Calculated properties

crystal & symmetry & case & functional & remark & result \\
\hline
zirconium selenide ZrSe3 & P21/m & two-dimensional (2D) nanosheet, 2-layer slab & r2SCAN+D3(BJ) & - & cleavage energy E_cl 0.37 J/m2 \\
strontium lead lanthanum oxide SrPbLa4O8 & Amm2 & - & r²SCAN & doubtful: the cell and its end members may not have kept one structure & SrLa2O4–PbLa2O4 mixing energy (Cmcm endmembers as reference) 0.165 meV atom⁻¹ \\